| Crystal | Space group | System | Functional | Remark | Result |
|---|---|---|---|---|---|
| α-quartz SiO2 | P3221 | Hf on Si's site next to Zr on Si's site, charge -1, spin 1/2, about C1 symmetry, nucleus: O with 1 Si at 1.58 Å and 1 Hf at 1.95 Å, 3.7 Å from the atom with the most spin | r2SCAN on HSE06 geometries | a lower, rearranged state exists; in a test radical the isotropic part was over 25% off the all-electron value | isotropic hyperfine parameter a for ¹⁷O -30.2 MHz; ¹⁷O anisotropic HFCC A_aniso (A∥ = A_iso + 2A_aniso) -2.88 MHz |
| rutile titanium(IV) oxide | #136 | Ag substituting for Ti (Ag_Ti), charge 0, spin 1/2, about D2h symmetry, nucleus: O with 3 Ti at 1.95 to 1.97 Å, 4.54 Å from the atom with the most spin, mean of 2 alike | r2SCAN on HSE06 geometries | this charge is never the stable one; in a test radical the isotropic part was over 25% off the all-electron value | isotropic hyperfine parameter a for ¹⁷O -5.97 MHz; ¹⁷O anisotropic HFCC A_aniso (A∥ = A_iso + 2A_aniso) -1.85 MHz |
| ordered Hf₀.₅Zr₀.₅O₂ | #7 | Fe substituting for Hf (Fe_Hf), polar orthorhombic phase, Hf and Zr in alternate (001) planes, charge +1, spin 5/2, about C1 symmetry, nucleus: O with 1 Fe at 1.88 Å, 1 Hf at 2.11 Å and 1 Zr at 2.23 Å, 1.88 Å from the atom with the most spin | r2SCAN on HSE06 geometries | a lower, rearranged state exists; in a test radical the isotropic part was over 25% off the all-electron value | isotropic hyperfine parameter a for ¹⁷O -6.54 MHz; ¹⁷O anisotropic HFCC A_aniso (A∥ = A_iso + 2A_aniso) -4.78 MHz |
| monoclinic gallium sesquioxide | - | Bi substituting for Ga (Bi_Ga), charge +1, spin 1/2, on the Ga site with 6 O at a mean 2.00 Å, about Cs symmetry, nucleus: O with 3 Ga at 1.89 to 2.13 Å and 1 Bi at 2.20 Å, 2.2 Å from the atom with the most spin | HSE | - | isotropic hyperfine parameter a for ¹⁷O -45.8 MHz; ¹⁷O anisotropic HFCC A_aniso (A∥ = A_iso + 2A_aniso) -17.6 MHz; local spin population from Voronoi analysis 0.101 electrons; integrated s spin density inside the atomic PAW sphere 0.006 electrons; p-orbital spin population in the atom's PAW sphere 0.088 electrons |